DFT-r2SCAN predicts that Ba2SrF6 (Immm) has an average Ba Bader charge of 1.71 e, an average Sr Bader charge of 1.73 e and an average F Bader charge of -0.86 e.
DFT-r2SCAN predicts that Sc5Si2As (I4/mcm, no. 140) has an average Sc Bader charge of 1.31 e, an average Si Bader charge of -2.08 e and an average As Bader charge of -2.18 e.
r²SCAN+rVV10 gives CmOBr (P4/nmm, no. 129) a ⟨q_Bader⟩(Cm) of 2.05 e, an average O Bader charge of -1.32 e and an average Br Bader charge of -0.73 e.
DFT-r2SCAN gives Au2Sn2Bi (P4/mbm, no. 127) an average Au Bader charge of -0.71 e, an average Sn Bader charge of 0.59 e and an average Bi Bader charge of 0.25 e.
DFT-r2SCAN gives MgIrGe (Pnma, no. 62) an average Mg Bader charge of 1.64 e, an average Ir Bader charge of -1.55 e and an average Ge Bader charge of -0.08 e.
DFT-r2SCAN gives NbMnNi2 (P4/mmm, no. 123) an average Nb Bader charge of 0.99 e, an average Mn Bader charge of 0.21 e and an average Ni Bader charge of -0.60 e.
r²SCAN+rVV10 gives FrTl4Br5 (Immm, no. 71) an average Fr Bader charge of 0.83 e, an average Tl Bader charge of 0.67 e and an average Br Bader charge of -0.71 e.
DFT-r2SCAN predicts that SrCaCuGeSi2 (Fmmm, no. 69) has an average Sr Bader charge of 1.36 e, an average Ca Bader charge of 1.43 e, an average Cu Bader charge of -0.51 e, an average Ge Bader charge of -0.99 e and an average Si Bader charge of -0.64 e.
r²SCAN+rVV10 predicts that C10H10O4 (P-1) has an average C Bader charge of 0.35 e, an average H Bader charge of 0.14 e and an average O Bader charge of -1.22 e.
r²SCAN+U predicts that βI-Li2CoSiO4 has an average Li Bader charge of 0.90 e, an average Co Bader charge of 1.35 e, an average Si Bader charge of 3.30 e and an average O Bader charge of -1.61 e.
DFT-r2SCAN gives Hf2CoRh (Fm-3m, no. 225) an average Hf Bader charge of 1.51 e, an average Co Bader charge of -1.02 e and an average Rh Bader charge of -2.00 e.
DFT-r2SCAN predicts that Hf3Pd4Bi2Sb2 (I-42m) has an average Hf Bader charge of 1.73 e, an average Pd Bader charge of -1.06 e, an average Bi Bader charge of -0.29 e and an average Sb Bader charge of -0.17 e.
DFT-r2SCAN gives Sc3InO (Cmcm, no. 63) an average Sc Bader charge of 1.22 e, an average In Bader charge of -2.08 e and an average O Bader charge of -1.58 e.
DFT-r2SCAN gives In3Al13S21 (Cm, no. 8) an average In Bader charge of 0.75 e, an average Al Bader charge of 2.34 e and an average S Bader charge of -1.56 e.
DFT-r2SCAN gives NaAuC2 (P4/mmm, no. 123) an average Na Bader charge of 0.88 e, an average Au Bader charge of 0.17 e and an average C Bader charge of -0.53 e.
r²SCAN+U predicts that Pr2NiCoO6 (R-3, no. 148) has an average Pr Bader charge of 2.22 e, an average Ni Bader charge of 1.36 e, an average Co Bader charge of 1.65 e and an average O Bader charge of -1.24 e.
r²SCAN+rVV10 gives C11H17Br2N3Zn (P-1) an average N Bader charge of -1.24 e, an average H Bader charge of 0.06 e, an average Zn Bader charge of 1.15 e, an average C Bader charge of 0.27 e and an average Br Bader charge of -0.66 e.
DFT-r2SCAN gives ScCrRh14 (P4/mmm, no. 123) an average Sc Bader charge of 1.58 e, an average Cr Bader charge of 1.01 e and an average Rh Bader charge of -0.19 e.
DFT-r2SCAN gives NiCu5Au4 (P4/mmm, no. 123) an average Ni Bader charge of -0.04 e, an average Cu Bader charge of 0.28 e and an average Au Bader charge of -0.34 e.
DFT-r2SCAN gives Y2IrB10 (Pbam, no. 55) an average Y Bader charge of 1.95 e, an average Ir Bader charge of -0.73 e and an average B Bader charge of -0.32 e.
DFT-r2SCAN predicts that Fe2PtGe (P4/mmm, no. 123) has an average Fe Bader charge of 0.51 e, an average Pt Bader charge of -1.13 e and an average Ge Bader charge of 0.11 e.
DFT-r2SCAN gives Ta4NbRu (P4/mmm, no. 123) an average Ta Bader charge of 0.29 e, an average Nb Bader charge of 0.11 e and an average Ru Bader charge of -1.26 e.
r²SCAN+rVV10 gives GdUH2I4 (P-6m2) an average Gd Bader charge of 1.83 e, an average U Bader charge of 1.78 e, an average H Bader charge of -0.62 e and an average I Bader charge of -0.59 e.
DFT-r2SCAN predicts that Zr10GeSb6 (P-31m, no. 162) has an average Zr Bader charge of 1.14 e, an average Ge Bader charge of -1.62 e and an average Sb Bader charge of -1.63 e.